First-principles data

Nb2S2SeTe (P3m1), neutral S vacancy (site 1 of 2), 24-atom cell; PBE+D3(BJ); average outward displacement of the defect's nearest neighbors 0.159 angstrom; largest atomic shift in the host crystal 0.478 angstrom
CdZnIn4O8 (F-43m), neutral O vacancy (next to 1 Cd and 3 In), 28-atom cell; DFT (PBEsol); average outward displacement of the defect's nearest neighbors -0.122 angstrom; largest atomic shift in the host crystal 0.412 angstrom
ScGa2AlO6 (R3), neutral Al vacancy, 40-atom cell; DFT (PBEsol); average outward displacement of the defect's nearest neighbors 0.226 angstrom; largest atomic shift in the host crystal 0.351 angstrom
Al₃Hf (C2/m), neutral point defect V_{Al} (site 1 of 3), 32-atom supercell; r2SCAN meta-GGA; average outward displacement of the defect's nearest neighbors -0.013 angstrom; largest atomic shift in the host crystal 0.053 angstrom
ZrCdSb₂ (P3m1), neutral point defect V_{Sb} (8-fold site), 36-atom supercell; DFT (PBE); average outward displacement of the defect's nearest neighbors -0.282 angstrom; largest atomic shift in the host crystal 0.811 angstrom
Pb6SSe3Te2 (P3m1), neutral S vacancy, 48-atom cell; DFT (PBEsol); average outward displacement of the defect's nearest neighbors -0.030 angstrom; largest atomic shift in the host crystal 0.180 angstrom
Hg2Zn3S4Se (Cm), neutral S vacancy (site 2 of 4), 30-atom cell; DFT (PBEsol); average outward displacement of the defect's nearest neighbors -0.357 angstrom; largest atomic shift in the host crystal 0.599 angstrom
covellite CuS (P63/mmc), neutral S vacancy (4-fold site), 36-atom cell; r2SCAN meta-GGA; average outward displacement of the defect's nearest neighbors -0.481 angstrom; largest atomic shift in the host crystal 1.015 angstrom
BaSb₂O₆ (P3̄1m), neutral point defect V_{Sb}, 27-atom supercell; DFT (PBEsol); average outward displacement of the defect's nearest neighbors 0.193 angstrom; largest atomic shift in the host crystal 0.285 angstrom
ScGaAl2O6 (R3), neutral Ga vacancy, 40-atom cell; DFT (PBEsol); average outward displacement of the defect's nearest neighbors 0.152 angstrom; largest atomic shift in the host crystal 0.202 angstrom
AlTi (P6̄m2), neutral point defect V_{Al}, 36-atom supercell; r2SCAN meta-GGA; average outward displacement of the defect's nearest neighbors 0.023 angstrom; largest atomic shift in the host crystal 0.032 angstrom
Hf5NbC6 (P-3m1), neutral C vacancy (site 1 of 3), 48-atom cell; r2SCAN meta-GGA; average outward displacement of the defect's nearest neighbors 0.073 angstrom; largest atomic shift in the host crystal 0.079 angstrom